{"formula": "reaction Ru(cymene)(chd)(g) → Ru(s) + cyclo[C(C(CH2)(CH3))CHCHC(CH3)CHCH](g) + C6H6(g) + 2 H2(g)", "case": "chd: 1,3-cyclohexadiene, cymene: p-cymene", "xc": "rev-vdW-DF2", "remark": "this method missed its lab check, putting depositions too far uphill", "ΔE_rxn (electronic) [eV]": 0.44, "Gibbs free energy of reaction at 200 °C and 1 bar partial pressure of each gas [eV]": -2.15, "Gibbs free energy of reaction at 300 °C and 1 bar partial pressure of each gas [eV]": -2.60, "Gibbs free energy of reaction at 400 °C and 1 bar partial pressure of each gas [eV]": -3.04}
{"formula": "methyl-functionalized amorphous SiO2 (model of SiOCH) with 2.8 Si-CH3/nm² and 1.4 OH/nm²", "case": "reaction O-H* + AsH3 → O-AsH2* + H2, 10 Pa gas pressure, 1.45 nm² cell", "xc": "transition-state theory on r²SCAN+rVV10", "remark": "this method missed its lab check on sticking probabilities; one patch of a glass that a learned potential made; the slab may have a lower form", "log10 of the net turnover frequency in s⁻¹ at 150 °C, neglecting competing reactions": -25.9, "log10 of the net turnover frequency in s⁻¹ at 250 °C, neglecting competing reactions": -20.8, "log10 of the net turnover frequency in s⁻¹ at 350 °C, neglecting competing reactions": -17.3, "log10 of the net turnover frequency in s⁻¹ at 450 °C, neglecting competing reactions": -14.8}